We ran r²SCAN+rVV10 on (cyclopentadienyl)tris(dimethylamido)hafnium adsorbed on a full inhibitor layer of butanal (bound by butanal → C4H8O*; 0.9 per nm²) on amorphous Si3N4 with surface densities of 4.3 NH2 and 4.3 NH per nm² (lateral cell area: 1.16 nm²) (remark: one patch of a glass that a learned potential made; the slab has a lower form) and found that its nearest-neighbor distance from the molecule's Hf to surface H is 3.24 angstrom, its vertical position of the precursor's Hf atom relative to the topmost non-hydrogen atom of the unperturbed layer, positive above is -1.4 angstrom and its sum of the Bader net atomic charges over the adsorbed molecule is -0.01 e.
When Hf(NO3)4 adsorbed on Si(100) (2×1) reconstructed surface with every dimer atom capped by one H (lateral cell area: 1.18 nm²) is calculated with r²SCAN+rVV10 (remark: a lower, reacted state exists), the nearest-neighbor distance from the molecule's Hf to surface H is 2.03 angstrom.